Computed values

When the band of the Si-C stretch of CH3 bonded to Si (mixed with the wag of SiH2 bonded to C and Si; one mode per cell) at the reacting site after the step SiH3CH3(g) → SiH2CH3* + H* (at the two atoms of one dimer (bare Si and bare Si)) on bare Si(001)-2×1 (2.4 nm² cell) is calculated with r2SCAN+rVV10 (remark: the product may have lower forms), the harmonic wavenumber is 709 cm-1 and the harmonic wavenumber with D in place of H is 630 cm-1.